First-principles data

1. a-GaZnO (Ga:Zn = 1:5), Ga atom (neighbours O at 1.82, 1.83, 1.88 and 1.91 Å; nearest metal Zn at 2.75 Å; 4.31 Å from the defect) at an O vacancy holding one H (charge 0; as H on metal; the missing O was bonded to 2 Ga and 1 Zn; nearest metals Ga at 1.9 Å, Ga at 2.0 Å, Ga at 2.5 Å, Zn at 2.5 Å and Zn at 3.1 Å): r2SCAN (remark: not checked against measurements; a learned potential made the glass; this method's Ga and In couplings were 30 to 70% too small in two measured radicals; the isotropic part lacks core polarization; this form is never the stable one in HSE06) ⁶⁹Ga Fermi-contact hyperfine constant -26.9 MHz, principal hyperfine parameter A_ii(⁶⁹Ga), smallest by absolute value -26.7 MHz, gallium-69 principal hyperfine parameter A of intermediate magnitude -26.9 MHz, largest-magnitude principal component of the gallium-69 hyperfine interaction -27.2 MHz
2. H-covered Si(001)-2×1, reaction SiHCl(g) + H* → SiH2Cl* (insertion in a surface bond) at a surface Ge atom next to Ge, 2.36 nm² cell: HSE06-D3(BJ)//r2SCAN+rVV10 (remark: not checked against measurements) adsorption energy before reaction, E(adsorbed) − E(separated) -1.04 eV, reaction energy relative to the separated reactants -2.75 eV
3. gas-phase reaction Y(OH)3 → Y(OH)2 + OH: a collision-limit estimate on ωB97M-V//PBE0-D3(BJ) (remark: not checked against measurements) upper limit of log10 k∞ (k∞ in s⁻¹) at 200 °C -39.9, upper limit of log10 k∞ (k∞ in s⁻¹) at 300 °C -29.9, upper limit of log10 k∞ (k∞ in s⁻¹) at 400 °C -22.8
4. gas-phase ion-pair formation e⁻ + GaMe2(SMe) → GaMe2⁺ + SMe⁻ + e⁻: CCSD(T)//ωB97X-D3(BJ) (remark: not checked against measurements) 0 K thermochemical threshold energy 7.80 eV